DFT results

## InGaZnO4 in a low-density amorphous state at 5.53 g/cm³, In atom (bonded to 6 O; 3.60 Å from the defect) at an O vacancy holding two H (charge +2; as one H on metal and a hydroxyl; the missing O was bonded to 2 In and 1 Zn; nearest metals In at 2.1 Å, In at 2.1 Å, Zn at 2.6 Å, Zn at 3.6 Å and Zn at 3.6 Å)
r2SCAN meta-GGA results
remark: not checked against measurements; a learned potential made the glass; without the cell's charged background, about 0.2 eV higher per unit of positive charge; with the core hole its sign may differ
ΔE_B(In 1s, initial state) with respect to the pristine-film In average: 0.42 eV
initial-state contribution to the In 1s binding energy shift, referenced to the same atom with no defect present: 0.07 eV